crystal & space group & case & method & remark & ΔE$_{sub}$ [eV] \\
\hline
trigonal As1 Cu1 Li2 & P$\bar{3}$m1, #164 & zinc-for-lithium substitution, 1 out of 36 & r2SCAN meta-GGA & - & 1.77 \\
B8 aluminium arsenide & - & germanium-for-arsenic substitution, 1 out of 36 & PET-OMat-S (machine-learned potential) & - & 0.92 \\
In4P2AsSb & Pmm2 & Bi substituting for P (site 3 of 3), 1 in 8 & MACE-MPA-0 (machine-learned potential) & - & 0.60 \\
CdHg5SeTe5 & P1 & I substituting for Te (site 1 of 5), 1 in 10 & HSE06 hybrid DFT & doubtful: it includes the strain energy of another functional's geometry & 0.13 \\
Hf2Cr3Si & P63/mmc & Nb substituting for Hf, 1 in 12 & optB88-vdW & doubtful: it includes the strain energy of another functional's geometry & 0.05 \\
Ba2TiRuO6 & Cmmm & La substituting for Ba, 1 in 6 & DFT (PBEsol) & doubtful & -1.84 \\
rhombohedral LaAlO3 & R-3c & Sn substituting for Al, 1 in 8 & DFT (PBEsol) & - & 7.20 \\
tetragonal cesium sodium iron chloride (Cs$_{2}$NaFeCl$_{6}$) & I4/mmm, #139 & selenium-for-chlorine substitution, 1 out of 18 & HSE06 hybrid DFT & - & 3.17 \\
orthorhombic Mg3 Mn1 O4 & Cmmm, #65 & nickel-for-manganese substitution, 1 out of 8 & DFT (PBEsol) & - & 1.16 \\
monoclinic Pd1 Pt4 Rh3 & C2/m, #12 & silver-for-rhodium substitution (next to 8 Pt and 4 Rh), 1 out of 12 & OFR2 & doubtful: it includes the strain energy of another functional's geometry & 0.33 \\
La2Zn3Ge & Pmm2 & Ag substituting for Zn (next to 2 Ge and 1 Zn), 1 in 12 & HSE06 hybrid DFT & - & 0.27 \\
cubic perovskite cesium strontium trifluoride & - & scandium-for-strontium substitution, 1 out of 8 & r2SCAN meta-GGA & - & 1.89 \\